Computed values

RPBE on rescaled r2SCAN geometries run on Ir (space group Fm-3m), free-standing 0.67 nm thick (111) film, 3 atomic layers, with 7.8 H atoms/nm² adsorbed in an ordered layer on the top face, 300 K, current along [1-21] (remark: not checked against measurements) finished: width-normalised Sharvin conductance GSh/W = 13.6 G₀/nm, ballistic conductance per unit area = 1.56 ×10¹⁵ S/m², ballistic G/A as a fraction of the bulk value = 0.792, σ/σ_bulk (same constant τ) = 0.637, fraction of the adsorbate-free film's ballistic conductance along the same lattice direction = 0.776